Task: estimate the RPBE on r2SCAN geometries result for dissolved Na in VN [P-6m2] (rich limits set by the pure elements or spontaneous vacancies, ignoring other compounds) (remark: the same calculation in r2SCAN missed its lab check; a structure wasn't relaxed in its final electronic state; this route is in doubt).
Answer: equilibrium E_a for V-vacancy-assisted diffusion from the ground-state site, V-rich 5.97 eV and equilibrium E_a for V-vacancy-assisted diffusion from the ground-state site, N-rich 4.03 eV

Q: What does PBEsol on r2SCAN geometries give for dissolved Zr in V2N [P-31m] (chemical-potential range limited by precipitation of the pure elements or by vacancies forming spontaneously, without other compounds as competing phases) (remark: the same calculation in r2SCAN missed its lab check)?
A: The equilibrium E_a for V-vacancy-assisted diffusion from the ground-state site, V-rich is 5.39 eV and the equilibrium E_a for V-vacancy-assisted diffusion from the ground-state site, N-rich is 3.71 eV.